Relaxed structures from a DFT study of Fe on Al's site at the As core of the 30° Shockley partial in AlAs (F-43m)

They can include metastable forms and reference structures, such as a clean host or a free molecule. Learned potentials proposed many of the starting structures, and made any amorphous part.

The defect in the dipole's cell (Al287As288Fe, charge +1, net moment 4 μB), relaxed in r2SCAN:
576
Lattice="21.4726 -19.6914 0.9582 20.3661 19.6914 -0.876 0 0 16.0645" pbc="T T T"
As 12.512 9.41 -0.38
Al 14.847 10.221 -0.262
Al 28.766 10.244 -0.309
As 17.21 6.133 -0.209
As 24.181 6.134 -0.169
Al 19.531 6.946 -0.172
Al 26.486 6.96 -0.22
As 19.511 9.406 -0.189
As 26.463 9.409 -0.229
Al 21.83 10.223 -0.181
As 14.875 12.693 -0.241
Al 17.21 13.504 -0.164
Al 24.15 13.502 -0.175
As 21.939 2.855 -0.087
Al 24.24 3.681 -0.107
As 21.835 12.681 -0.149
As 17.274 15.97 -0.081
As 24.175 15.958 -0.1
Al 19.612 16.804 -0.052
Al 15.185 0.385 0.038
Al 22.063 0.4 0.04
As 12.958 -0.494 0.093
Al 26.905 -2.873 0.239
Al 13.022 -2.912 0.306
As 29.339 -6.959 0.387
As 31.687 -3.609 0.386
Al 10.743 -6.29 0.47
Al 31.667 -6.107 0.479
As 10.779 -3.888 0.487
As 8.402 -7.012 0.598
Al 6.112 -2.896 0.716
Al 34.046 -2.859 0.804
As 6.142 -0.428 0.87
As 41.263 -0.422 1.048
Al 3.91 0.442 0.959
Al 38.969 0.417 1.1
As 34.248 -0.394 1.167
As 4.236 2.885 1.202
Al 6.605 3.676 1.265
As 6.654 6.141 1.37
Al 34.575 3.781 1.463
As 34.592 6.217 1.506
Al 9.004 6.921 1.543
As 11.433 2.795 1.639
Al 11.345 10.248 1.606
As 32.258 3.045 1.666
As 13.701 6.126 1.7
Al 29.947 7.019 1.663
As 29.94 9.456 1.68
As 9.573 -0.618 1.796
Al 13.75 3.659 1.766
Al 27.697 3.703 1.845
As 20.702 6.131 1.845
As 27.658 6.154 1.781
Al 16.029 6.944 1.783
Al 23.015 6.95 1.839
As 16.018 9.41 1.759
As 22.99 9.405 1.824
Al 18.346 10.223 1.815
Al 25.302 10.223 1.788
As 18.363 12.687 1.847
As 25.298 12.675 1.817
As 18.45 2.858 1.888
As 25.411 2.86 1.906
Al 20.763 3.675 1.908
Al 20.688 13.507 1.868
Al 23.063 16.804 1.933
As 30.123 -0.425 2.027
Al 11.784 0.366 2.026
Al 25.552 0.407 2.029
As 20.739 15.969 1.95
As 16.308 -0.418 2.096
As 23.257 -0.423 2.051
Al 18.603 0.405 2.058
Al 32.265 0.675 2.105
As 18.76 -16.815 2.191
Al 21.083 -15.984 2.158
As 21.146 -13.525 2.24
Al 23.474 -12.708 2.25
As 21.081 -3.691 2.184
Al 16.436 -2.871 2.215
Al 23.394 -2.878 2.191
Al 16.541 -12.675 2.3
As 16.535 -10.227 2.329
As 23.493 -10.246 2.281
Al 18.851 -9.414 2.283
Al 25.822 -9.437 2.325
As 18.825 -6.961 2.268
As 25.814 -6.972 2.3
Al 21.14 -6.147 2.252
As 14.148 -3.723 2.323
As 28.103 -3.69 2.285
Al 30.429 -2.866 2.337
Al 14.186 -6.168 2.357
Al 28.141 -6.158 2.371
Al 9.565 -3.003 2.414
As 30.495 -10.286 2.466
Al 11.895 -9.44 2.465
As 11.881 -7 2.499
As 32.839 -6.957 2.515
Al 7.241 -6.203 2.619
Al 35.183 -6.176 2.717
As 7.254 -3.759 2.677
As 35.24 -3.706 2.796
Al 7.504 0.403 2.758
Al 37.599 -2.896 2.893
As 2.83 -0.423 2.973
Al 0.544 0.42 3.021
As 37.817 -0.436 3.093
Al 35.547 0.412 3.155
As 7.814 2.821 3.265
As 35.682 2.875 3.426
Al 33.437 7.014 3.536
Al 10.193 3.573 3.582
As 10.18 6.064 3.581
As 12.511 9.408 3.638
Al 31.104 3.849 3.685
As 31.105 6.268 3.668
Al 12.509 6.925 3.686
Al 28.778 10.25 3.705
As 14.938 2.848 3.821
As 28.866 2.879 3.847
As 17.207 6.129 3.808
As 24.188 6.137 3.846
Al 19.529 6.946 3.845
Al 26.492 6.968 3.794
As 19.512 9.407 3.826
As 26.47 9.419 3.786
Al 14.845 10.222 3.757
Al 21.832 10.227 3.835
As 14.868 12.695 3.779
Al 24.164 13.511 3.84
As 21.944 2.857 3.926
Al 17.265 3.668 3.878
Al 24.244 3.682 3.908
As 21.845 12.688 3.866
Al 17.204 13.503 3.857
As 17.259 15.967 3.945
As 24.216 15.974 3.914
Al 28.958 0.418 4.025
Al 19.595 16.8 3.969
As 19.803 -0.42 4.06
As 26.686 -0.428 4.071
Al 15.081 0.398 4.07
Al 22.096 0.404 4.05
As 22.22 -16.811 4.161
Al 17.626 -15.977 4.216
Al 24.557 -15.985 4.173
As 17.613 -3.697 4.217
As 24.576 -3.699 4.221
Al 19.915 -2.874 4.185
As 12.749 -0.434 4.183
As 17.675 -13.52 4.293
As 24.627 -13.524 4.262
Al 19.995 -12.699 4.257
Al 26.965 -12.717 4.325
As 20.005 -10.24 4.288
As 26.994 -10.248 4.346
Al 22.327 -9.426 4.285
As 15.36 -6.978 4.348
As 22.308 -6.967 4.268
Al 24.631 -6.159 4.294
Al 17.666 -6.149 4.28
Al 12.962 -2.883 4.306
Al 26.893 -2.88 4.26
As 13.071 -10.245 4.441
Al 15.382 -9.423 4.353
Al 29.33 -9.44 4.45
As 29.341 -6.958 4.402
As 31.7 -3.614 4.4
Al 10.694 -6.143 4.495
Al 31.671 -6.113 4.494
As 10.649 -3.663 4.514
As 8.398 -6.994 4.614
Al 6.177 -2.899 4.727
Al 34.07 -2.885 4.8
As 6.42 -0.433 4.832
Al 4.089 0.412 4.945
As 41.209 -0.426 5.085
Al 38.925 0.42 5.143
Al 32.233 0.676 5.091
As 34.375 -0.436 5.155
As 4.264 2.87 5.208
Al 6.619 3.671 5.267
As 6.662 6.138 5.374
Al 34.587 3.777 5.456
As 34.595 6.214 5.524
As 32.28 3.024 5.649
Al 9.007 6.922 5.554
Al 11.346 10.25 5.622
As 11.393 2.783 5.691
As 13.692 6.113 5.723
Al 29.945 7.024 5.697
As 29.939 9.461 5.703
Al 13.737 3.643 5.801
Al 27.693 3.707 5.844
As 27.655 6.158 5.797
Al 16.025 6.937 5.802
As 16.017 9.403 5.774
As 22.99 9.405 5.84
Al 18.346 10.22 5.831
Al 25.302 10.221 5.804
As 25.295 12.672 5.838
As 18.46 2.86 5.904
As 25.408 2.861 5.924
Al 20.771 3.676 5.923
As 20.705 6.133 5.859
Al 23.018 6.95 5.852
As 18.366 12.683 5.86
Al 20.691 13.506 5.881
Al 23.069 16.808 5.936
As 30.24 -0.385 6.017
Al 18.623 0.406 6.04
As 20.746 15.968 5.958
As 16.331 -0.423 6.051
As 23.247 -0.424 6.084
Al 25.538 0.408 6.068
As 18.749 -16.813 6.212
Al 21.074 -15.981 6.178
As 21.082 -3.693 6.208
Al 16.441 -2.876 6.212
Al 23.394 -2.879 6.212
As 21.142 -13.522 6.258
Al 16.543 -12.677 6.318
Al 23.468 -12.7 6.268
As 23.493 -10.239 6.297
Al 18.852 -9.416 6.303
Al 25.822 -9.43 6.343
As 18.826 -6.962 6.292
As 25.818 -6.964 6.316
Al 21.141 -6.149 6.272
As 14.146 -3.715 6.293
As 28.118 -3.676 6.297
Al 30.445 -2.837 6.34
Al 11.663 0.382 6.26
As 16.537 -10.23 6.354
As 11.886 -7.006 6.45
Al 14.19 -6.166 6.354
Al 28.147 -6.147 6.386
As 30.496 -10.285 6.479
Al 11.896 -9.445 6.451
As 32.837 -6.954 6.534
Al 7.239 -6.213 6.645
Al 9.544 -3.01 6.643
Al 35.179 -6.168 6.739
As 7.235 -3.77 6.728
As 35.226 -3.693 6.83
Al 37.583 -2.885 6.918
As 2.864 -0.416 6.922
Al 0.572 0.421 6.994
Al 7.37 0.435 6.968
As 37.744 -0.419 7.136
Al 35.463 0.465 7.225
As 9.545 -0.605 7.262
As 7.781 2.858 7.3
As 35.665 2.908 7.453
Al 10.174 3.599 7.63
As 10.172 6.083 7.6
Al 33.432 7.022 7.552
Al 31.105 3.771 7.684
As 31.12 6.213 7.678
Al 12.506 6.932 7.706
As 12.512 9.413 7.653
Al 28.768 10.245 7.724
As 14.965 2.856 7.838
As 17.215 6.14 7.825
Al 26.487 6.961 7.812
As 19.513 9.409 7.843
As 26.464 9.411 7.803
Al 14.848 10.223 7.771
As 14.875 12.693 7.791
As 21.941 2.856 7.946
As 28.849 2.894 7.858
Al 17.281 3.682 7.893
Al 24.243 3.682 7.926
As 24.182 6.136 7.864
Al 19.536 6.951 7.861
Al 21.832 10.225 7.852
As 21.836 12.683 7.884
Al 17.211 13.505 7.869
Al 24.152 13.502 7.858
As 24.175 15.96 7.932
Al 29.03 0.458 7.995
As 17.274 15.97 7.951
Al 19.612 16.804 7.981
As 12.996 -0.459 8.147
As 19.768 -0.416 8.081
As 26.747 -0.416 8.074
Al 15.242 0.411 8.068
Al 22.069 0.401 8.071
As 22.229 -16.811 8.168
Al 17.622 -15.975 8.239
Al 24.565 -15.986 8.178
As 17.595 -3.69 8.235
As 24.587 -3.692 8.237
Al 19.902 -2.871 8.201
As 17.675 -13.519 8.313
As 24.63 -13.525 8.269
Al 19.995 -12.698 8.276
Al 26.968 -12.723 8.336
As 20.009 -10.24 8.306
Al 22.33 -9.424 8.304
As 22.314 -6.965 8.286
Al 24.636 -6.154 8.31
Al 17.655 -6.144 8.297
Al 13.023 -2.918 8.321
Al 26.905 -2.873 8.272
As 26.995 -10.252 8.359
Al 15.37 -9.415 8.369
As 15.343 -6.964 8.365
As 29.338 -6.956 8.417
As 31.687 -3.608 8.418
As 13.052 -10.223 8.46
Al 29.329 -9.438 8.462
Al 10.749 -6.298 8.504
Al 31.667 -6.106 8.511
As 10.783 -3.89 8.516
As 8.405 -7.01 8.63
Al 6.111 -2.898 8.75
Al 34.046 -2.858 8.836
As 6.156 -0.427 8.896
Al 3.917 0.442 8.99
As 41.263 -0.422 9.083
Al 38.969 0.417 9.133
As 34.247 -0.394 9.199
As 4.236 2.887 9.232
Al 6.601 3.682 9.303
As 6.653 6.147 9.399
Al 34.575 3.781 9.496
As 34.592 6.217 9.539
Al 8.999 6.938 9.573
Al 11.346 10.252 9.639
As 11.438 2.816 9.687
As 32.258 3.045 9.699
As 13.705 6.136 9.736
Al 29.948 7.021 9.696
As 29.941 9.46 9.713
As 9.612 -0.607 9.795
Al 13.759 3.672 9.813
As 27.659 6.156 9.813
Al 16.034 6.95 9.819
As 16.021 9.415 9.792
Al 18.348 10.226 9.848
Al 25.305 10.227 9.82
As 25.302 12.68 9.85
As 18.457 2.862 9.925
As 25.411 2.861 9.939
Al 20.769 3.678 9.942
Al 27.698 3.704 9.878
As 20.706 6.135 9.877
Al 23.018 6.953 9.872
As 22.993 9.408 9.857
As 18.365 12.69 9.879
Al 20.69 13.509 9.901
As 20.742 15.97 9.982
Al 23.066 16.805 9.967
As 16.32 -0.413 10.128
As 23.257 -0.422 10.085
As 30.123 -0.424 10.06
Al 11.816 0.398 10.098
Al 18.614 0.408 10.088
Al 25.553 0.408 10.062
Al 32.264 0.676 10.138
As 18.76 -16.815 10.224
Al 21.083 -15.983 10.191
As 21.082 -3.691 10.218
Al 16.438 -2.867 10.244
Al 23.395 -2.877 10.224
As 21.146 -13.525 10.273
Al 16.541 -12.675 10.334
Al 23.473 -12.708 10.284
As 23.494 -10.246 10.314
Al 18.852 -9.414 10.317
As 18.826 -6.961 10.302
As 25.814 -6.971 10.333
Al 21.141 -6.147 10.285
As 14.143 -3.703 10.35
As 28.103 -3.69 10.317
As 16.536 -10.227 10.363
Al 25.822 -9.436 10.358
Al 14.185 -6.154 10.386
Al 28.141 -6.158 10.403
Al 9.576 -3.003 10.448
Al 30.429 -2.866 10.37
As 30.492 -10.273 10.493
Al 11.896 -9.435 10.499
As 11.883 -6.994 10.537
As 32.839 -6.953 10.547
Al 7.246 -6.198 10.652
Al 35.184 -6.175 10.749
As 7.262 -3.752 10.708
As 35.241 -3.705 10.828
Al 7.516 0.417 10.783
Al 37.599 -2.895 10.926
As 2.838 -0.422 11.005
As 37.816 -0.435 11.125
Al 0.55 0.42 11.052
Al 35.547 0.412 11.187
As 7.821 2.832 11.291
As 35.682 2.876 11.459
Al 10.196 3.614 11.631
As 10.175 6.097 11.601
Al 33.437 7.016 11.569
Al 31.104 3.85 11.717
As 31.106 6.269 11.7
Al 12.509 6.934 11.723
As 12.513 9.416 11.67
Al 28.78 10.257 11.738
As 17.21 6.134 11.842
Al 26.494 6.971 11.826
As 26.472 9.423 11.819
Al 14.847 10.227 11.79
As 14.87 12.698 11.812
As 14.942 2.855 11.857
As 28.866 2.879 11.88
Al 17.264 3.673 11.913
Al 24.245 3.684 11.941
As 24.19 6.139 11.879
Al 19.532 6.949 11.878
As 19.514 9.41 11.859
Al 21.834 10.229 11.868
As 21.848 12.69 11.898
Al 17.205 13.505 11.889
Al 24.167 13.515 11.873
As 24.223 15.977 11.946
As 21.945 2.858 11.961
As 17.261 15.969 11.977
Al 19.597 16.801 12.002
As 19.8 -0.417 12.096
As 26.686 -0.428 12.105
Al 15.072 0.399 12.096
Al 22.094 0.404 12.084
Al 28.957 0.418 12.058
As 22.222 -16.811 12.193
Al 17.627 -15.977 12.249
Al 24.558 -15.985 12.207
As 17.609 -3.693 12.25
Al 19.911 -2.872 12.217
As 12.76 -0.396 12.227
As 17.676 -13.52 12.326
As 24.629 -13.525 12.294
Al 19.995 -12.698 12.29
As 20.005 -10.24 12.322
Al 22.327 -9.425 12.319
As 22.309 -6.966 12.301
Al 24.631 -6.158 12.327
Al 17.664 -6.145 12.312
As 24.576 -3.699 12.254
Al 26.893 -2.88 12.293
Al 12.96 -2.836 12.337
Al 26.966 -12.717 12.36
As 26.995 -10.248 12.378
Al 15.38 -9.416 12.383
As 15.357 -6.97 12.377
As 29.341 -6.956 12.435
As 31.7 -3.613 12.432
As 13.071 -10.242 12.475
Al 29.33 -9.438 12.483
Al 10.694 -6.119 12.53
Al 31.671 -6.112 12.527
As 8.402 -6.986 12.647
As 10.651 -3.637 12.555
Al 6.185 -2.893 12.763
Al 34.07 -2.884 12.832
As 6.44 -0.43 12.86
Al 4.104 0.411 12.975
As 41.211 -0.425 13.115
Al 32.233 0.676 13.123
As 34.374 -0.435 13.187
Al 38.927 0.42 13.174
As 4.266 2.869 13.239
Al 6.623 3.664 13.304
As 6.666 6.134 13.406
Al 34.588 3.778 13.488
As 34.595 6.215 13.556
Al 9.009 6.925 13.589
As 11.373 2.794 13.671
As 32.28 3.025 13.681
Al 29.944 7.026 13.729
As 29.939 9.463 13.735
Al 11.346 10.252 13.656
Al 13.7 3.634 13.825
As 13.694 6.113 13.753
As 27.656 6.158 13.829
Al 16.022 6.938 13.834
As 16.018 9.406 13.806
Al 25.303 10.224 13.836
As 18.457 2.859 13.937
Al 27.693 3.707 13.876
As 20.705 6.133 13.892
Al 23.017 6.951 13.885
As 22.991 9.406 13.872
Al 18.346 10.221 13.863
As 18.367 12.685 13.893
As 25.298 12.675 13.87
Al 20.692 13.507 13.913
As 30.24 -0.385 14.05
As 25.407 2.861 13.957
Al 20.767 3.676 13.956
As 20.748 15.969 13.989
Al 23.072 16.809 13.968
As 16.319 -0.419 14.087
As 23.245 -0.424 14.117
Al 18.609 0.405 14.076
Al 25.536 0.407 14.1
As 18.751 -16.813 14.244
Al 21.076 -15.981 14.21
As 21.079 -3.692 14.24
Al 16.428 -2.87 14.244
Al 23.391 -2.879 14.244
As 21.143 -13.522 14.29
Al 16.543 -12.675 14.349
Al 23.47 -12.701 14.301
As 23.494 -10.24 14.329
Al 18.851 -9.413 14.335
As 18.823 -6.96 14.323
As 25.819 -6.965 14.349
Al 21.139 -6.148 14.304
As 14.134 -3.706 14.323
As 28.118 -3.677 14.33
Fe 11.607 0.41 14.282
As 16.536 -10.226 14.384
Al 25.824 -9.431 14.376
Al 14.185 -6.153 14.383
Al 28.148 -6.149 14.42
Al 30.445 -2.838 14.373
As 30.496 -10.282 14.513
Al 11.895 -9.438 14.482
As 11.884 -6.998 14.481
As 32.837 -6.953 14.567
Al 7.241 -6.203 14.678
Al 9.548 -2.951 14.693
Al 35.179 -6.167 14.772
As 7.246 -3.761 14.763
As 35.227 -3.692 14.862
Al 37.584 -2.885 14.95
As 2.868 -0.416 14.949
Al 0.575 0.42 15.023
Al 7.396 0.407 15.016
As 37.745 -0.418 15.167
As 9.588 -0.561 15.312
Al 35.463 0.465 15.257
As 7.777 2.845 15.332
As 35.665 2.908 15.485
Al 10.177 3.58 15.623
As 10.171 6.074 15.633
Al 33.432 7.023 15.582
Al 31.104 3.771 15.716
As 31.119 6.213 15.709
Al 12.503 6.927 15.732
As 14.946 2.839 15.859
As 28.849 2.894 15.89
Al 17.259 3.672 15.921
Al 29.03 0.457 16.027
As 19.761 -0.416 16.115
As 26.747 -0.417 16.106
As 22.231 -16.812 16.201
Al 24.568 -15.988 16.21
Al 19.896 -2.87 16.233
Al 17.622 -15.974 16.27
As 17.675 -13.518 16.343
As 24.632 -13.527 16.301
Al 19.995 -12.697 16.307
As 20.008 -10.24 16.337
Al 22.329 -9.424 16.336
As 22.314 -6.965 16.317
Al 24.636 -6.154 16.342
Al 17.651 -6.142 16.329
As 17.589 -3.688 16.265
As 24.586 -3.693 16.268
Al 26.972 -12.727 16.368
As 26.997 -10.256 16.392
Al 15.369 -9.413 16.399
As 15.339 -6.963 16.393
As 13.051 -10.223 16.489
Al 29.331 -9.442 16.498
